At the rSCAN level, NbScCa$_2$O$_6$ [Pmm2] (remark: doubtful) shows a hole mass (harmonic mean over directions) of 1.577 m_e.
At the GLLB-SC level, InCu$_2$ScO$_4$ [P$\bar{3}$m1] ([1$\bar{1}$00] axis strained uniaxially by +1%) (remark: doubtful) shows a hole mass (harmonic mean over directions) of 3.590 m_e.
At the revPBE level, hexagonal yttria [P$\bar{3}$m1] (+0.5% biaxial strain parallel to (0001)) shows a hole mass (harmonic mean over directions) of 0.928 m_e, an energy relative to the unstrained cell of 0.435 meV/atom and a mean in-plane stress, positive in tension of 1.308 GPa.
At the PBEsol level, a sheet of SnO$_2$ (tin dioxide) shows a hole mass (harmonic mean over directions) of 3.544 m_e.
At the PBE+D3 level, TeSnO$_4$ [Cmmm] shows a hole mass (harmonic mean over directions) of 0.644 m_e.
According to r2SCAN, Ge$_3$N$_4$ (germanium nitride) [P31c] (+2% biaxial strain parallel to (0001)) (remark: doubtful) has a hole mass (harmonic mean over directions) of 1.306 m_e.
At the PBEsol level, CdPbGeSe$_4$ [I$\bar{4}$] shows a hole mass (harmonic mean over directions) of 0.670 m_e.
According to PBE, WTiO$_5$ [I4mm] (remark: doubtful) has a hole mass (harmonic mean over directions) of 1.479 m_e.
At the PBEsol+D3(BJ) level, AlInSb$_2$ [P3m1] shows a hole mass (harmonic mean over directions) of 0.070 m_e.
At the rev-vdW-DF2 level, InB$_7$N$_8$ [Cmm2] (under 8 GPa pressure) (remark: doubtful) shows a hole mass (harmonic mean over directions) of 0.717 m_e.
According to r2SCAN, Pb3Zr2O7 [I4/mmm] has a hole mass (harmonic mean over directions) of 0.566 m_e.
According to r2SCAN, TiSiO$_4$ (titanium orthosilicate) [F$\bar{4}$3m] (remark: doubtful) has a hole mass (harmonic mean over directions) of 1.660 m_e.
According to PBE+D3(BJ), Mg2ZnO3 [P-3m1] (+3% biaxial strain in the (0001) plane, other dimensions held) (remark: doubtful) has a hole mass (harmonic mean over directions) of 1.162 m_e.
According to r2SCAN, Al$_5$P$_2$As$_3$ [R3m] (+1% biaxial strain parallel to (0001)) has a hole mass (harmonic mean over directions) of 0.308 m_e.
According to LDA, AlGa$_2$In$_2$N$_5$ [R3m] (+3% uniaxial deformation along [11$\bar{2}$0], cell otherwise fixed) has a hole mass (harmonic mean over directions) of 0.734 m_e, an energy relative to the unstrained cell of 10.79 meV/atom and a uniaxial stress, positive in tension of 11.11 GPa.
At the AM05 level, NbTaNa$_2$O$_6$ [R3] (remark: doubtful) shows a hole mass (harmonic mean over directions) of 4.218 m_e.